DFT results

Formula	Symmetry	Case	Functional	Mean atomic volume [Å³/atom]
InGaPSb	Pmm2	-	GGA-PBEsol	26.8
MgCo3O4	P3m1	-	rigid-ion Morse (force field)	12.0
SnAl2	Immm	at p = 4 GPa	GGA-PBE	19.5
Ti2SiGe	Pmmm	-	DFT-LDA	14.4
RuPtCuAl3	Pmmm	-	GGA-PBEsol	15.9
ordered InP0.25Sb0.75	Cm	+1.6% (010) biaxial strain	GGA-PBEsol	32.8
InGaAl2N4	Pm	-	MACE-MPA-0 (machine-learned potential)	12.1
ordered Sn0.5Si0.5O2	Cmmm	uniaxial strain ε = +1.6% along [100]	r²SCAN	10.0